* beta-cristobalite SiO2 in I-42d: DD-r2SCANH E_g^dir − E_g (DD-r2SCANH) 0.00 eV
* ILi2O6Y in R-3: DD-r2SCANH with spin-orbit coupling E_g^dir − E_g (DD-r2SCANH) 0.16 eV
* B2Mg3O6 in R-3c: DD-r2SCANH E_g^dir − E_g (DD-r2SCANH) 0.00 eV
* Ag3PS4 in I-42m: DD-r2SCANH with spin-orbit coupling E_g^dir − E_g (DD-r2SCANH) 0.31 eV
* Janus SSeSn: DD-r2SCANH with spin-orbit coupling E_g^dir − E_g (DD-r2SCANH) 0.62 eV
* AlSbTeZn in Cc: DD-r2SCANH with spin-orbit coupling E_g^dir − E_g (DD-r2SCANH) 0.07 eV
* Br2Cd3Se2 in P-4m2: DD-r2SCANH with spin-orbit coupling E_g^dir − E_g (DD-r2SCANH) 0.00 eV
* Ag3NaO2 in Ibam: DD-r2SCANH with spin-orbit coupling E_g^dir − E_g (DD-r2SCANH) 0.00 eV
* Cl3K in Pnma: DD-r2SCANH E_g^dir − E_g (DD-r2SCANH) 0.09 eV
* OPb in P213: DD-r2SCANH with spin-orbit coupling E_g^dir − E_g (DD-r2SCANH) 0.02 eV
* Na2AgSbS3 in P21/m: DD-r2SCANH with spin-orbit coupling E_g^dir − E_g (DD-r2SCANH) 0.14 eV
* Cl2I6Mg3Sn in P-3m1: DD-r2SCANH with spin-orbit coupling E_g^dir − E_g (DD-r2SCANH) 0.11 eV
* GaI5Sr in I-4: DD-r2SCANH with spin-orbit coupling E_g^dir − E_g (DD-r2SCANH) 0.23 eV
* SrLa2O4 in Pnma: DD-r2SCANH with spin-orbit coupling E_g^dir − E_g (DD-r2SCANH) 0.09 eV
* BaMgHF3 in Cmc21: DD-r2SCANH with spin-orbit coupling E_g^dir − E_g (DD-r2SCANH) 0.08 eV
* CsF3Mg in Pm-3m: DD-r2SCANH with spin-orbit coupling E_g^dir − E_g (DD-r2SCANH) 0.05 eV
* K2CuP in Cmcm: DD-r2SCANH with spin-orbit coupling E_g^dir − E_g (DD-r2SCANH) 0.09 eV
* kesterite Na2S4SnZn: DD-r2SCANH with spin-orbit coupling E_g^dir − E_g (DD-r2SCANH) 0.00 eV
* KO2Y in R-3m: DD-r2SCANH with spin-orbit coupling E_g^dir − E_g (DD-r2SCANH) 0.20 eV
* Ge3S2Se in Cmc21: DD-r2SCANH with spin-orbit coupling E_g^dir − E_g (DD-r2SCANH) 0.00 eV
* GePbS3 in P21: DD-r2SCANH with spin-orbit coupling E_g^dir − E_g (DD-r2SCANH) 0.16 eV
* FrLaO2 in P63/mmc: DD-r2SCANH with spin-orbit coupling E_g^dir − E_g (DD-r2SCANH) 0.00 eV
* BiCsF6 in R-3: DD-r2SCANH with spin-orbit coupling E_g^dir − E_g (DD-r2SCANH) 0.34 eV
* AgS2Y in P-421m: DD-r2SCANH with spin-orbit coupling E_g^dir − E_g (DD-r2SCANH) 0.00 eV